First-principles data

Compound  Symmetry  System  Functional  Remark  Result
short-circuited Pd/PbTiO3/Pd heterostructure (tetragonal P4mm film, all layers (001)-oriented)  -  16 cation planes thick, ending in TiO2 below and PbO above, fcc Pd strained to fit the film, abrupt single-domain model, polarized toward the top interface, at the interface that the polarization points away from  r2SCAN+rVV10  not checked against measurements  areal density of O(film)–Pd(electrode) contacts 13.3 per nm²; length of the shortest contact between oxygen in the film and palladium in the electrode 2.06 angstrom; mean separation of film O and electrode Pd atoms in contact across the interface 2.07 angstrom; areal density of Ti(film)–Pd(electrode) contacts 26.6 per nm²; length of the shortest contact between titanium in the film and palladium in the electrode 3.06 angstrom; mean separation of film Ti and electrode Pd atoms in contact across the interface 3.07 angstrom
gas-phase dissociative attachment (e + CHF2CN → CN⁻ + CHF2)  -  parent molecule: difluoroacetonitrile  PBE0-D3(BJ)//ωB97X-D3(BJ)  not checked against measurements  thermochemical onset at 0 K 0.97 eV
RuBr + Br⁺ dissociation channel of isolated RuBr2⁺  -  -  ωB97M-V//ωB97X-D3(BJ)  not checked against measurements; includes a large, rough spin-orbit shift; a ground state's spin is unsure  dissociation energy D_0 5.39 eV
wurtzite AlN  P63mc  Si on Al's site next to a vacancy of N, in its lowest form at each charge  DFT (r2SCAN)  not checked against measurements  minimum principal component of the elastic dipole tensor for q = 0 (positive = expansive) -10.3 eV; middle principal value of the elastic dipole tensor Pij at q = 0 (positive = expands the crystal) -10.3 eV; largest eigenvalue of the defect force-dipole tensor at charge 0 (positive when the defect expands the lattice) 9.9 eV
H interstitial at SiO2/4H-SiC interfaces on the two polar faces  -  1.0 Å into the 4H-SiC from interface 1, the Si face, (0001), of 4H-SiC against SiO2, bonded to 1 C + 1 Si at charge +1, bonded to 3 Si at charge -1  HISS  one site in one model; shallow levels aren't counted; its depth differs with its charge  stable charge state q at EF = EV (4H-SiC) 1 e; stable charge state at the CBM of 4H-SiC -1 e
gaseous Co(iPr-amd)2  -  iPr-amd: N,N'-diisopropylacetamidinato  PBE0-D3(BJ)  -  d_min(Co-N), central atom to ligand 2.012 angstrom; maximum centre–ligand Co–N bond distance 2.016 angstrom; IAO charge on the central Co 1.19 e; Bader partial charge on the Co centre 1.22 e
the aqueous oxidation of the Ge-H bond of Ge(GeH3)3-H (a cluster model of germanium) by H2O2  -  3 further explicit waters, etchant at 1 mol/L, one-step oxidation  PBE0-D3(BJ)/SMD//B3LYP-D4  this method missed its lab check; the change with temperature is unreliable; B3LYP-D4 and ωB97M-V disagree, so the saddle may be misplaced; ωB97M-V's barriers for Ge and SiGe are far above those from measured etch rates  per-bond log10 TST rate (rate in s⁻¹) for 1 M etchant at T = 80 °C -5.8
an extra O atom in amorphous Ta50N32O18  -  mean over cells, no tunneling  PBEsol + harmonic transition-state theory on rescaled r2SCAN geometries and vibrations  not checked against measurements; the chain of hops may not join up in DFT; exchange with the host's own atoms wasn't searched, and may be easier; for H in metallic glasses such barriers are mostly above the measured ones; a learned potential made the glass; may be off by several orders of magnitude  log₁₀(D/m² s⁻¹) at 25 °C -48.7; log₁₀(D/m² s⁻¹) at 100 °C -40.2; log₁₀(D/m² s⁻¹) at 400 °C -25.2
a free-standing (110) film of 4 cation layers cut from tetragonal (P42/nmc) HfO2  -  indexed on a 3.6 × 3.6 × 5.2 Å cell, in-plane lattice relaxed, with areas as cut, bare, held to its symmetry  r2SCAN+rVV10  not checked against measurements; keeps its phase only while its symmetry is held  cation sublattice layer spacing L1–L2 (L1 at the surface, both faces averaged) 2.613 angstrom; cation sublattice layer spacing L2–L3 (L1 at the surface, both faces averaged) 2.566 angstrom
amorphous Si3N4 with 4.3 NH2 and 4.3 NH per nm²  -  reaction N-H* + Si2H6 → N-SiH3* + SiH4, 1.16 nm² cell, gas at 10 Pa  transition-state theory on HSE06-D3(BJ)//r2SCAN+rVV10  r2SCAN+rVV10 missed its lab check on sticking probabilities; a lower path may exist; its edge-sharing tetrahedra may be unusually reactive; one patch of a glass that a learned potential made; the slab has a lower form; with estimated vibrations  lg(r_net / s⁻¹) per site, competing pathways excluded, T = 150 °C -7.4; lg(r_net / s⁻¹) per site, competing pathways excluded, T = 250 °C -5.8; lg(r_net / s⁻¹) per site, competing pathways excluded, T = 350 °C -4.7; lg(r_net / s⁻¹) per site, competing pathways excluded, T = 450 °C -3.8
3C-silicon carbide  No. 216  Cl_C, in the q = +3 charge state  DFT (r2SCAN)  -  distance of the chlorine atom from its nominal lattice position 0.00 angstrom
intermediate minimum on the potential energy surface for the gas-phase ligand exchange HfCl4 + SiH2Cl2 → HfHCl3 + SiHCl3  -  singlet, both breaking and forming bonds present  PW6B95-D3(BJ)//ωB97X-D3(BJ)  not checked against measurements  ΔH_298 with respect to the isolated reactants 79.8 kJ/mol